Simulation summary

formula; system; method; remark; Ev of the slab's upper half relative to E_vac [eV]; vacuum-referenced CBM projected on the upper half of the slab [eV]
F-substituted a-HfO2, 3.3 of the initial 6.7 OH per nm² exchanged for F; lateral cell area of 1.20 nm²; r2SCAN+rVV10; "a rebuilt layer, which a real surface needn't reach; one patch of a glass that a learned potential made"; -6.86; -2.36